Q: What does MACE-MPA-0 (machine-learned potential) give for Hf2GaO in R3m (remark: doubtful: it relaxed to a cell whose proportions differ from the given one's by over 8%)?
A: The bulk elastic modulus is 136 GPa.

Task: estimate the Stillinger-Weber (force field) result for Zn3SeTeS in Cc.
Answer: bulk elastic modulus 81 GPa

Q: What does Stillinger-Weber (force field) give for Cd4SeS2Te in Cm?
A: The bulk elastic modulus is 54 GPa.

Q: What does PET-OMAD-S (machine-learned potential) give for Ti3Ta2NbMo3Al3 in Cmm2?
A: The bulk elastic modulus is 157 GPa.

Task: estimate the SevenNet-l3i5 (machine-learned potential) result for Ir5Pt3 in P4/mmm.
Answer: bulk elastic modulus 301 GPa

Q: What does HSE give for VRh3Ga2 in P4/mmm?
A: The bulk elastic modulus is 233 GPa.

Task: estimate the MEAM (force field) result for Mn3CoNi2 in Pmmm (remark: not the ground state).
Answer: bulk elastic modulus 168 GPa

Task: estimate the rVV10 result for AuTlBr4 in C2/m.
Answer: bulk elastic modulus 18 GPa

Q: What does PET-OMat-S (machine-learned potential) give for Na2YAuI5Br in P1?
A: The bulk elastic modulus is 11 GPa.

Q: What does GGA-PBEsol give for Zr8Sn3Ge in P422?
A: The bulk elastic modulus is 114 GPa.

Q: What does HSEsol give for PtPd2Cu in P4/mmm?
A: The bulk elastic modulus is 212 GPa.

Task: estimate the PET-MAD-S 1.6 (machine-learned potential) result for Cd2Zn4SeS5 in P1.
Answer: bulk elastic modulus 67 GPa